Calculated properties

* tetragonal dimolybdenum nitride (Mo2N) (I4_1/amd, no. 141), Ni dopant on a Mo site, element-rich limits at μ_i = μ_i(pure element) or where a vacancy formation energy reaches zero, other compounds neglected: PBEsol on r2SCAN geometries (remark: not checked against measurements; the host's order may not be its lowest; the perfect host can distort, which makes this less sure; may not be converged with the cell's size) Ni impurity formation energy in the Mo-rich limit, referenced to bulk Ni 0.11 eV, Ni impurity formation energy in the N-rich limit, referenced to bulk Ni -0.18 eV
* gas-phase reaction AlF3(NHMe2) → AlF3 + HNMe2: a collision-limit estimate on ωB97M(2)//PBE0-D3(BJ) (remark: not checked against measurements) log10 of an upper bound on the high-pressure rate constant in s⁻¹ at 200 °C -2.5, log10 of an upper bound on the high-pressure rate constant in s⁻¹ at 300 °C 1.1, log10 of an upper bound on the high-pressure rate constant in s⁻¹ at 400 °C 3.6
* gaseous MoCl3(OEt), name: trichloro(ethoxo)molybdenum: ωB97M-V//ωB97X-D3(BJ) (remark: the singlet is spin-contaminated, so the true gap is probably about twice this) singlet–triplet splitting ΔE_ST (singlet minus triplet, no ZPE) 0.32 eV
* w-Ga0.75Sc0.25N:Al with Al at 16.7% of cation sites, relaxed lattice parameters and positions (zero stress), one Ga28Sc12Al8N48 SQS, no configurational averaging: r²SCAN (remark: not checked against measurements) piezoelectrically stiffened longitudinal sound velocity along the c axis 7.67 km s⁻¹
* cubic platinum (Pt) (Fm-3m, no. 225), free-standing (110) slab, 0.42 nm thick,, thickness of 3 atomic planes: GGA-PBEsol (remark: not checked against measurements) energy ΔE above the bulk crystalline phase (T = 0 K) 1.076 eV per atom, effective surface energy γ_eff at 0 K (excess energy per nominal area) 2.38 J/m2
* non-crystalline In–Ga–Zn oxide with [In]:[Ga]:[Zn] = 4:1:1, O atom (bonded to 2 In, 1 Ga and 1 Zn at 1.86 to 2.47 Å), pristine, quenched model 3: LAK on r2SCAN geometries (remark: such values missed their lab check; a learned potential made the glass) NQCC C_Q for ¹⁷O 2.14 MHz
* diamond (carbon), Mg interstitial defect, charge state +2: GGA-PBEsol (remark: from a small supercell, whose images affect the defect strongly) radial distance R of the 4 nearest C atoms from Mg 1.73 Å, force constant k of the Mg–C stretch (4 nearest C atoms) 31.7 eV/Å², interatomic distance r between Mg and its 5th–10th closest C atoms 1.91 Å, Mg–C stretching force constant for the 5th to 10th nearest C atoms 15.1 eV/Å²
* H2O on β-Si3N4(10-10) with surface coverages of 4.5 NH2/nm² and 4.5 NH/nm², associative (non-dissociative) adsorption at 0.76 nm⁻²: RPBE-D3//r2SCAN+rVV10 (remark: not checked against measurements) adsorption energy E_ads (negative = exothermic) -0.55 eV